First-principles data

DFT-PBEsol run on CuPt-ordered In2AsSb in R3m, Sn substituting for Sb, 1 in 7 finished: ΔE_sub = 0.71 eV
PBEsol+D3 run on As3 Ga1 In2 in I-4m2, No. 119, (100) slab, d_slab = 4.2 Å finished: theoretical electronic band gap = 1.34 eV
DFT-r2SCAN run on Ag2 La1 O16 W4 Y1 in C2, No. 5 (remark: doubtful: it includes the strain energy of another functional's geometry) finished: ΔE_mix vs. C2/m LaAgW₂O₈ and C2/m YAgW₂O₈ = 5.466 meV/atom
DFT-PBEsol run on C1 Hf2 O1 in R-3m, No. 166, (10-10) slab, d_slab = 3.7 Å finished: work function = 3.77 eV
HSE06@PBE run on Cl18 Pb2 Si1 Zn3, freestanding sheet finished: ionization potential = 8.74 eV
DFT-r2SCAN run on rock-salt PbSe in Fm-3m, (110) surface, 14.9 Å film (remark: doubtful: it includes the strain energy of another functional's geometry) finished: specific surface energy = 0.43 J/m²
DFT-PBE run on Al5 As6 In1 in P-3m1, No. 164 finished: average DOS within approximately ±0.4 eV of the Fermi level = 0.301 states/eV per atom
LAK run on K2NaAlF6 in Fm-3m, neutral K vacancy, 40-atom cell, from the pure elements (remark: doubtful: it includes the strain energy of another functional's geometry) finished: formation energy E_f = 7.55 eV
DFT-PBE run on As1 In4 P1 Sb2 in Pm, No. 6 finished: ΔE_mix vs. P3m1 In₂PSb and P3m1 In₂AsSb = 0.028 meV/atom
HSEsol run on Lu1 O8 Ta2 Y1 in P2, No. 3 finished: theoretical largest eigenvalue gap in the neighborhood of the Fermi level = 5.583 eV, theoretical energy of the lowest unoccupied state relative to the highest occupied state = 5.583 eV
DFT-PBE run on In8 S3 Se5, freestanding sheet finished: effective mass of electrons = 0.20 m₀
DFT-r2SCAN run on Si3 Ti2 Zr3 in P6₃/mcm, No. 193, neutral boron at an interstitial site, 32-atom simulation cell, with respect to the elemental phases finished: formation energy E_f = -0.69 eV